{"compound": "CeOBr2", "space_group": "P21/m, no. 11", "method": "r2SCAN+rVV10", "Vzz at the Ce nucleus [×10²¹ V/m²]": -18.2, "quadrupole asymmetry parameter for cerium": 0.77, "Vzz at the O nucleus [×10²¹ V/m²]": -0.66, "quadrupole asymmetry parameter for oxygen": 0.31, "magnitude of the O quadrupole coupling constant [MHz]": 0.408, "position of the highest-frequency peak in the oxygen NQR spectrum [MHz]": 0.120}